Calculated properties

At the r2SCAN level, MgTa2B6 (space group P6/mmm) shows a Re ε<sub>r</sub> at 633 nm wavelength of 1.9 and an imaginary permittivity ε″ at 633 nm of 23.
At the r2SCAN level, As<sub>3</sub>BiLa<sub>2</sub>Pd<sub>4</sub> (space group P-4m2) shows a Fermi-level DOS projected onto La 5d orbitals (per eV per La atom) of 0.61, a Fermi-level DOS projected onto La 4f orbitals (per eV per La atom) of 0.13, a Fermi-level DOS projected onto Pd 4d orbitals (per eV per Pd atom) of 0.41, a Fermi-level DOS projected onto Bi 6s orbitals (per eV per Bi atom) of 0.064, a Fermi-level DOS projected onto Bi 6p orbitals (per eV per Bi atom) of 0.51 and a Fermi-level DOS projected onto As 4s orbitals (per eV per As atom) of 0.048.
According to r2SCAN, GaGd (space group Cmcm) has a lightness (L*) of 70, an a* coordinate in CIELAB color space of 3, a CIELAB b* (+ yellow, − blue) of 0.00 and a C* of 3.
According to r2SCAN, O<sub>5</sub>Pu<sub>2</sub>Se<sub>2</sub>Ti<sub>2</sub> (space group I4/mmm) has a mean Bader basin volume V<sub>Bader</sub> of Pu of 17.5 Å3, a mean Bader basin volume V<sub>Bader</sub> of Ti of 7.7 Å3, a mean Bader basin volume V<sub>Bader</sub> of O of 14.5 Å3 and a mean Bader basin volume V<sub>Bader</sub> of Se of 25.5 Å3.